DFT results

SnBa2OS3 (No. 71) was studied in hybrid DFT (HSE06), where its mean electron mass equals 0.34 m_e.
SrGaInS4 (P4/nbm) was studied in hybrid DFT (HSE06), where its mean electron mass equals 0.41 m_e.
HgMg2SSe2 (No. 156) was studied in HISS+SOC, where its mean electron mass equals 0.16 m_e.
Within r²SCAN+rVV10, Bi2Sr2Ba2O (No. 139) is found to have a mean electron mass of 0.24 m_e.
Ag2Sc2Ba2S4TeSe (No. 38) was studied in DFT (r2SCAN), where its mean electron mass equals 0.99 m_e.
MgHg2Be3S6 (Cm) was studied in DFT (r2SCAN), where its mean electron mass equals 0.32 m_e.
Within DFT-PBEsol, ZrZn2O4 (No. 74) is found to have a mean electron mass of 0.33 m_e.
ZnSr2BaTe4 (No. 10) was studied in DFT (r2SCAN), where its mean electron mass equals 0.16 m_e.
Within DFT (r2SCAN), Hg3CaF8 (No. 221) is found to have a mean electron mass of 0.42 m_e.
Within HSEsol+SOC, AuKNaAs (No. 40) is found to have a mean electron mass of 0.30 m_e.
Within vdW-DF3-opt2, GaZnMgAgS4 (No. 82) is found to have a mean electron mass of 0.18 m_e.
As4O2S2TeSe (No. 8) was studied in r²SCAN+D3(BJ), where its mean electron mass equals 0.35 m_e.